At the AM05 level, a (101̄0) slab of dizirconium silicide (Zr₂Si) [P6̄2m, hexagonal] (19.0 Å thick film) (remark: doubtful: it includes the strain energy of another functional's geometry) shows a surface formation energy of 2.18 J m-2.
At the HSE level, Ta substituting for Al in Pt2CuAl [P4/mmm] (1 in 8) shows a substitution energy E_sub of 1.00 eV.
According to PET-MAD-S 1.6 (machine-learned potential), a neutral Sb antisite on the Au site in AuSb [Fm3̄m, cubic] (Sb-rich environment, 32 atoms per supercell) has an energy of formation of 0.22 eV.
At the r²SCAN level, a Na substitutional on Al in D0c Pt₃Al (sublattice concentration 1/8) shows an electronic density of states near the Fermi level (within about 0.4 eV) of 0.604 states/eV per atom.
According to r²SCAN, a neutral Cd interstitial in Cd5ZnS3Te3 [Cm] (36-atom cell, from the pure elements) has an energy of formation of 2.11 eV.
At the HSE12 level, a (11-20) film of CuIrS2 (about 14 Å thick (on the ordered crystal's own axes)) shows a computed min. direct gap of 1.532 eV.
According to HSE, Pb₃SnS₄ [C2/m, monoclinic] has a computed min. direct gap of 0.545 eV.
According to LAK, ZrTi₂PdSi₄ [Pm, monoclinic] has an electronic density of states near the Fermi level (within about 0.4 eV) of 0.438 states/eV per atom.